r2SCAN meta-GGA gives PdPtSe2 (P-4m2) a solar absorptivity of the opaque material of 58 %, a VLT (10 nm film) of 27 %, a width of the hyperbolic region of 0.00 eV and an average interband dielectric loss factor ε″ over the 800–2500 nm band of 4.7.
r2SCAN meta-GGA gives sodium indium germanide (NaInGe) (F-43m) a solar absorptivity of the opaque material of 51 %, a VLT (10 nm film) of 31 % and an average interband dielectric loss factor ε″ over the 800–2500 nm band of 17.
r2SCAN meta-GGA predicts that CaPdTe (P63mc) has a solar absorptivity of the opaque material of 62 %, a VLT (10 nm film) of 27 %, a width of the hyperbolic region of 0.00 eV and an average interband dielectric loss factor ε″ over the 800–2500 nm band of 3.0.
r2SCAN meta-GGA gives zirconium ruthenium germanide (Zr<sub>4</sub>Ru<sub>7</sub>Ge<sub>6</sub>) (Im-3m) a solar absorptivity of the opaque material of 45 %, a VLT (10 nm film) of 12 % and an average interband dielectric loss factor ε″ over the 800–2500 nm band of 30.
r2SCAN meta-GGA gives mercury zinc fluoride (HgZnF<sub>6</sub>) (P-1) a solar absorptivity of the opaque material of 72 %, a VLT (10 nm film) of 67 %, a width of the hyperbolic region of 0.00 eV and an average interband dielectric loss factor ε″ over the 800–2500 nm band of 9.7.
r2SCAN+rVV10 predicts that Ti<sub>2</sub>TeS<sub>3</sub> (Pm) has a solar absorptivity of the opaque material of 59 %, a VLT (10 nm film) of 42 %, a width of the hyperbolic region of 0.00 eV and an average interband dielectric loss factor ε″ over the 800–2500 nm band of 14.
r2SCAN+U gives Cu<sub>6</sub>AmO<sub>8</sub>Cl (Fm-3m) a solar absorptivity of the opaque material of 79 %, a VLT (10 nm film) of 66 % and an average interband dielectric loss factor ε″ over the 800–2500 nm band of 3.4.
r2SCAN meta-GGA gives yttrium rhodium oxide (YRh<sub>4</sub>O<sub>8</sub>) (R-3m) a solar absorptivity of the opaque material of 78 %, a VLT (10 nm film) of 76 %, a width of the hyperbolic region of 0.00 eV and an average interband dielectric loss factor ε″ over the 800–2500 nm band of 2.2.
r2SCAN+rVV10 predicts that Sn<sub>3</sub>TeS<sub>2</sub> (Immm) has a solar absorptivity of the opaque material of 41 %, a VLT (10 nm film) of 12 %, a width of the hyperbolic region of 0.00 eV and an average interband dielectric loss factor ε″ over the 800–2500 nm band of 25.
r2SCAN+U predicts that lithium vanadium oxide (LiV<sub>2</sub>O<sub>4</sub>) (R-3m) has a solar absorptivity of the opaque material of 81 %, a VLT (10 nm film) of 97 % and an average interband dielectric loss factor ε″ over the 800–2500 nm band of 7.1.
r2SCAN+rVV10 predicts that ytterbium cadmium antimonide (Yb<sub>2</sub>CdSb<sub>2</sub>) (Cmc2<sub>1</sub>) has a solar absorptivity of the opaque material of 61 %, a VLT (10 nm film) of 39 %, a width of the hyperbolic region of 0.00 eV and an average interband dielectric loss factor ε″ over the 800–2500 nm band of 11.
r2SCAN+rVV10 gives lead selenide (Pb<sub>6</sub>Se<sub>5</sub>) (C2/m) a solar absorptivity of the opaque material of 52 %, a VLT (10 nm film) of 22 %, a width of the hyperbolic region of 0.00 eV and an average interband dielectric loss factor ε″ over the 800–2500 nm band of 23.
r2SCAN meta-GGA gives silver tellurate (Fddd) a solar absorptivity of the opaque material of 82 %, a VLT (10 nm film) of 72 %, a width of the hyperbolic region of 0.00 eV and an average interband dielectric loss factor ε″ over the 800–2500 nm band of 1.5.
r2SCAN meta-GGA predicts that copper gold gallium selenide (CuAuGa<sub>2</sub>Se<sub>4</sub>) (I-42m) has a solar absorptivity of the opaque material of 71 %, a VLT (10 nm film) of 61 %, a width of the hyperbolic region of 0.00 eV and an average interband dielectric loss factor ε″ over the 800–2500 nm band of 3.6.
r2SCAN meta-GGA gives titanium cobalt arsenide (TiCoAs) (Pnma) a solar absorptivity of the opaque material of 44 %, a VLT (10 nm film) of 20 %, a width of the hyperbolic region of 0.00 eV and an average interband dielectric loss factor ε″ over the 800–2500 nm band of 38.
r2SCAN meta-GGA predicts that copper(I) hexafluoroarsenate (Fm-3m) has a solar absorptivity of the opaque material of 77 %, a VLT (10 nm film) of 72 % and an average interband dielectric loss factor ε″ over the 800–2500 nm band of 3.4.